When a (110)-oriented slab of SnAuNi2 (around 9 angstroms thick, outermost tin swapped out for bismuth) is calculated with GGA-PBEsol, the near-Fermi-level density of states (DOS, window half-width ≈ 0.2 eV) is 0.627 states/eV per atom.
We ran GGA-PBE on trigonal GaNbC2 (P-3m1) and found that its near-Fermi-level density of states (DOS, window half-width ≈ 0.2 eV) is 0.120 states/eV per atom.
When Eu2STe (P4/mmm) is calculated with GGA-PBE, the near-Fermi-level density of states (DOS, window half-width ≈ 0.2 eV) is 0.671 states/eV per atom, the average Fermi velocity is 1.291 10⁵ m/s, the near-EF spin polarization is 84.44 % and the maximum local spin moment is 6.603 μB.
When the (110) surface of Ti2Nb5 (C2/m) (13.5 Å film) is calculated with GGA-PBE, the near-Fermi-level density of states (DOS, window half-width ≈ 0.2 eV) is 1.542 states/eV per atom.
We ran GGA-PBEsol on the (110) surface of L10 NiFe (P4/mmm) (8.7 Å film) and found that its near-Fermi-level density of states (DOS, window half-width ≈ 0.2 eV) is 0.875 states/eV per atom, its near-EF spin polarization is -58.57 % and its maximum local spin moment is 2.902 μB.
When the (001) surface plane of α-PdBi2 (d_slab = 11.2 Å) is calculated with r²SCAN (remark: doubtful), the near-Fermi-level density of states (DOS, window half-width ≈ 0.2 eV) is 0.480 states/eV per atom.
We ran GGA-PBEsol on the (001) surface plane of orthorhombic Ta2HfC3 (Cmcm) (d_slab = 6.7 Å) and found that its near-Fermi-level density of states (DOS, window half-width ≈ 0.2 eV) is 0.232 states/eV per atom.
We ran BLYP on the (10-10) surface of CoAg (R-3m) (5.4 Å film) and found that its near-Fermi-level density of states (DOS, window half-width ≈ 0.2 eV) is 1.178 states/eV per atom, its near-EF spin polarization is -74.94 % and its maximum local spin moment is 1.818 μB.
We ran PBE+SOC on a (0001)-oriented slab of Ag3Au (≈7-Å-thick layer) (remark: doubtful) and found that its near-Fermi-level density of states (DOS, window half-width ≈ 0.2 eV) is 0.478 states/eV per atom.
We ran GGA-PBEsol on TiTaNbC3 (I4mm) and found that its near-Fermi-level density of states (DOS, window half-width ≈ 0.2 eV) is 0.325 states/eV per atom, its G_VRH is 219.7 GPa, its Young's modulus (Voigt–Reuss–Hill average) is 533.6 GPa, its elastic modulus C11 is 598.9 GPa, its elastic modulus C12 is 219.2 GPa and its elastic modulus C13 is 120.1 GPa.
We ran GGA-PBE on the (101) surface plane of tetragonal Ni2Pd (I4/mmm) (d_slab = 7.7 Å) and found that its near-Fermi-level density of states (DOS, window half-width ≈ 0.2 eV) is 1.694 states/eV per atom, its near-EF spin polarization is -78.20 % and its maximum local spin moment is 0.832 μB.
When trigonal AlInNSb (P3m1) is calculated with GGA-PBEsol, the near-Fermi-level density of states (DOS, window half-width ≈ 0.2 eV) is 0.235 states/eV per atom.
We ran LDA on the (001) surface plane of Pt2Mo-type Ni2V (d_slab = 11.4 Å) and found that its near-Fermi-level density of states (DOS, window half-width ≈ 0.2 eV) is 1.142 states/eV per atom.
We ran GGA-PBE on hexagonal PdPtSi (P-62m) and found that its near-Fermi-level density of states (DOS, window half-width ≈ 0.2 eV) is 0.190 states/eV per atom.
We ran vdW-DF-cx on the (0001) surface of TaGe2 (P6222) (13.6 Å film) and found that its near-Fermi-level density of states (DOS, window half-width ≈ 0.2 eV) is 0.625 states/eV per atom.
When monoclinic ReMoS4 (Pm) is calculated with WC, the near-Fermi-level density of states (DOS, window half-width ≈ 0.2 eV) is 0.462 states/eV per atom.
When monoclinic NbFeSe4 (Cm) is calculated with GGA-PBEsol, the near-Fermi-level density of states (DOS, window half-width ≈ 0.2 eV) is 0.323 states/eV per atom.
We ran GGA-PBE on rhombohedral PtTe (R-3m) and found that its near-Fermi-level density of states (DOS, window half-width ≈ 0.2 eV) is 0.470 states/eV per atom and its average Fermi velocity is 7.935 10⁵ m/s.
When a (110)-oriented slab of TaB (around 11 angstroms thick, outermost tantalum swapped out for hafnium) is calculated with LDA, the near-Fermi-level density of states (DOS, window half-width ≈ 0.2 eV) is 0.468 states/eV per atom.
When the (001) surface plane of cubic Ta (Im-3m) (d_slab = 16.4 Å) is calculated with GGA-PBEsol, the near-Fermi-level density of states (DOS, window half-width ≈ 0.2 eV) is 1.132 states/eV per atom.
When a (0001)-oriented slab of Co (around 14 angstroms thick, outermost cobalt swapped out for iridium) is calculated with GGA-PBE, the near-Fermi-level density of states (DOS, window half-width ≈ 0.2 eV) is 1.032 states/eV per atom, the near-EF spin polarization is -34.29 % and the maximum local spin moment is 1.729 μB.
We ran revPBE on the (110) surface plane of tetragonal AlGaCo2 (P4/mmm) (d_slab = 8.0 Å) and found that its near-Fermi-level density of states (DOS, window half-width ≈ 0.2 eV) is 0.711 states/eV per atom.
We ran RPBE on an isolated sheet of 3R-NbS2 (3-layer-thick film) and found that its near-Fermi-level density of states (DOS, window half-width ≈ 0.2 eV) is 0.858 states/eV per atom.
When the (110) surface plane of orthorhombic AlCuNi2 (Pmm2) (d_slab = 6.2 Å) is calculated with GGA-PBEsol, the near-Fermi-level density of states (DOS, window half-width ≈ 0.2 eV) is 0.760 states/eV per atom.